Simulation summary

compound & case & functional & remark & result \\
\hline
otherwise H-covered Al0.25Ga0.75N(0001) & reaction NH3(g) + CH3* → NH2* + CH4(g) (exchange with a surface group; the molecule's H atom bonds to the surface group's C atom, and the rest of the molecule stays on the surface) at a surface Ga atom, H on three top atoms in four, a neighbouring Ga bears H, 1.04 nm² cell & r2SCAN+rVV10 & not checked against measurements; one random arrangement of the alloy & adsorption energy before reaction, E(adsorbed) − E(separated) -2.09 eV; ΔE$_{rxn}$ from the separated reactants to the separated products -0.79 eV; energy of the adsorbed products relative to the separated reactants, before desorption -0.71 eV \\
the reaction CHCC* → CCC* + H* on Si-terminated ZrSi2(021) (axes c < a < b) & - & RPBE//rev-vdW-DF2 & not checked against measurements & surface reaction energy ΔE, each adsorbate in its own cell 0.48 eV \\
low-density amorphous InGaZnO$_{4}$ (4.75 g/cm³) & O atom (neighbours Ga at 1.89 Å (which has 4 O), Zn at 2.00 Å (2 O), Zn at 2.13 Å (4 O), In at 2.21 Å (5 O); 2.5 Å from the defect) at an O vacancy (charge 0; the missing O was bonded to 2 In and 1 Zn; nearest metals Zn at 1.6 Å, In at 1.9 Å, In at 2.5 Å, Ga at 3.0 Å and Ga at 3.5 Å) & LAK on r2SCAN geometries & such values missed their lab check; a learned potential made the glass & electric quadrupole coupling constant C_Q of the O-17 nucleus -2.92 MHz; η$_{Q}$ 0.27 \\
gaseous tris(dimethylamido)(isopropyl)tin (Sn(iPr)(NMe2)3) & N atom (bonded to 2 C and Sn; one of 3 alike), gas phase, single molecule & PBEsol ΔSCF on r2SCAN+rVV10 geometries & - & vacuum-referenced N 1s core-level binding energy calibrated against one experimental peak 403.32 eV; N 1s binding energy shift relative to N bonded to 3 H in gas-phase NH$_{3}$ -2.20 eV \\